According to transition-state theory on rev-vdW-DF2//r²SCAN+rVV10 (no better than guessing on published processes), the initial uptake of bis(cyclopentadienyl)ruthenium after the inhibitor pyridine (100 Pa; a full layer wherever it stays) on bare Cu(111) vs. methylated a-SiO$_{2}$ as a SiOCH model (2.8 nm⁻² Si-CH$_{3}$, 1.4 nm⁻² OH) (precursor pressure at the surface 10 Pa) (remark: this method missed its lab check on sticking probabilities; first steps on ideal surfaces, not a film's selectivity; one patch of a glass that a learned potential made; the slab may have a lower form; this approach missed its lab check on selectivity; uptake on Cu(111) is rough; uptake on SiOCH may be too low) has a log10 of the relative uptake rate on Cu(111) versus SiOCH at 150 °C of 14.1, a log10 of the relative uptake rate on Cu(111) versus SiOCH at 250 °C of 10.6 and a log10 of the relative uptake rate on Cu(111) versus SiOCH at 350 °C of 8.5.